Simulation summary

Rb3TcO4 (I-42m), -2% uniaxial strain along [100]
functional: DFT-PBEsol
remark: doubtful
harmonic mean of the directional hole effective masses: 5.330 m_e

M-type lutetium tantalate (C2/c, No. 15), +1% equibiaxial strain in (001), other strain components zero
functional: DFT-PBEsol
harmonic mean of the directional hole effective masses: 1.781 m_e
strain energy Es: 2.319 meV atom⁻¹
mean in-plane stress σ∥ (positive = tensile): 3.592 GPa

LiCd2GaSe4 (I-4)
functional: DFT (LDA)
harmonic mean of the directional hole effective masses: 0.332 m_e
Voigt–Reuss–Hill shear modulus: 16.73 GPa
polycrystalline Young's modulus (Hill): 45.16 GPa
elastic stiffness constant C11: 65.34 GPa
elastic stiffness constant C12: 45.09 GPa

ordered Mg0.75Zn0.25O (Cmmm, No. 65), fixed Mg3MnO4 cell
functional: DFT-PBEsol
remark: doubtful
harmonic mean of the directional hole effective masses: 6.894 m_e

C2H6Hg (P21/c, No. 14)
functional: rVV10
remark: doubtful
harmonic mean of the directional hole effective masses: 2.103 m_e

CaCdPH (R-3m), on the lattice of CaZnPH
functional: AM05
remark: doubtful: the gap is so narrow that the bands may be inverted
harmonic mean of the directional hole effective masses: 0.230 m_e

Pb2Zn3STe4 (R3m, No. 160), fixed Cd2Zn3STe4 cell
functional: DFT-PBEsol
harmonic mean of the directional hole effective masses: 0.357 m_e

Au2SiSe2S (Cmc21, No. 36)
functional: vdW-DF2
harmonic mean of the directional hole effective masses: 0.886 m_e

BaSrSn2Cl12 (R-3m)
functional: DFT-r2SCAN
harmonic mean of the directional hole effective masses: 2.832 m_e

ordered Ga0.625Al0.375Te0.125Se0.875 (P3m1, No. 156), biaxially strained by -1.5% in the (0001) plane
functional: DFT (LDA)
harmonic mean of the directional hole effective masses: 0.258 m_e

In2HfZrF10 (Cm)
functional: DFT-PBEsol
remark: doubtful
harmonic mean of the directional hole effective masses: 1.301 m_e

oxygen (O) (C2/m, No. 12), at p = 3 GPa
functional: PBEsol+D3(BJ)
remark: doubtful
harmonic mean of the directional hole effective masses: 1.331 m_e

corundum-type Mg4Ta2O9 (P-3c1, No. 165), biaxially strained by +2% in the (11-20) plane
functional: DFT-PBEsol
harmonic mean of the directional hole effective masses: 1.192 m_e
strain energy Es: 7.095 meV atom⁻¹
mean in-plane stress σ∥ (positive = tensile): 5.425 GPa

Ag2AlGaTe4 (Pc)
functional: DFT-r2SCAN
harmonic mean of the directional hole effective masses: 0.235 m_e

urea phase IV (CH4N2O), at p = 0.5 GPa
functional: r2SCAN+D3(BJ)
harmonic mean of the directional hole effective masses: 3.907 m_e

Ge2N2O (Cmc21), +1% uniaxial strain along [010]
functional: DFT-PBEsol
harmonic mean of the directional hole effective masses: 1.420 m_e
strain energy Es: 0.511 meV atom⁻¹
uniaxial stress σ (positive in tension): 1.395 GPa

ZrICl (P-1, No. 2)
functional: r2SCAN+D3(BJ)
harmonic mean of the directional hole effective masses: 1.034 m_e
ΔE vs. C2/m order: 14.86 meV atom⁻¹

ordered Hf0.5Zr0.5O2 (P-4m2, No. 115)
functional: AM05
remark: doubtful
harmonic mean of the directional hole effective masses: 1.222 m_e

Mg5OSe4 (Immm, No. 71)
functional: TASK
harmonic mean of the directional hole effective masses: 0.531 m_e

greenockite (cadmium sulfide), biaxially strained by +1% in the (10-10) plane
functional: DFT-PBEsol
harmonic mean of the directional hole effective masses: 0.321 m_e
strain energy Es: 1.020 meV atom⁻¹
mean in-plane stress σ∥ (positive = tensile): 0.808 GPa
experimental value: unstrained CdS (P63mc): hole mass = 0.8 m_e (density-of-states)

TiSiC2 (P63mc, No. 186), fixed HfSiC2 cell
functional: DFT-PBEsol
remark: doubtful
harmonic mean of the directional hole effective masses: 1.696 m_e

GeSb4S7 (P-3m1), -0.75% biaxial strain in the (0001) plane
functional: r2SCAN+rVV10
harmonic mean of the directional hole effective masses: 0.549 m_e
strain energy Es: 1.050 meV atom⁻¹
mean in-plane stress σ∥ (positive = tensile): -0.909 GPa

3R-ScCuO2, +4.5% equibiaxial strain in (0001), other strain components zero
functional: AM05
remark: doubtful
harmonic mean of the directional hole effective masses: 1.073 m_e

titanium dichloride (TiCl2) (Fmm2, No. 42), +1% equibiaxial strain in (010), other strain components zero
functional: OFR2
remark: doubtful
harmonic mean of the directional hole effective masses: 0.895 m_e

Ba2ScNbO6 (Amm2, No. 38), -4.5% equibiaxial strain in (010), other strain components zero
functional: DFT-PBEsol
remark: doubtful
harmonic mean of the directional hole effective masses: 0.770 m_e

C8H6CrS4 (P-1, No. 2)
functional: rVV10
harmonic mean of the directional hole effective masses: 3.689 m_e
Voigt–Reuss–Hill shear modulus: 3.90 GPa
polycrystalline Young's modulus (Hill): 10.31 GPa
VRH Poisson's ratio: 0.322

Cr2Br7Cl (Cm)
functional: DFT-r2SCAN
remark: doubtful
harmonic mean of the directional hole effective masses: 1.256 m_e

MgHf2O5 (Cmcm, No. 63)
functional: MS2
harmonic mean of the directional hole effective masses: 1.038 m_e
median of the optical transition energies: 9.515 eV

Cd3Hg2S5 (Imm2)
functional: DFT-PBEsol
remark: doubtful: the gap is so narrow that the bands may be inverted
harmonic mean of the directional hole effective masses: 0.124 m_e

PbHg2STe2 (Imm2, No. 44)
functional: DFT-r2SCAN
harmonic mean of the directional hole effective masses: 0.708 m_e

CH7N7O4 (Pc, No. 7), biaxially strained by +3.6% in the (001) plane
functional: HSE06+D3(BJ)
remark: doubtful
harmonic mean of the directional hole effective masses: 4.943 m_e

SrHOCl (P63mc, No. 186)
functional: DFT-PBEsol
remark: doubtful
harmonic mean of the directional hole effective masses: 4.117 m_e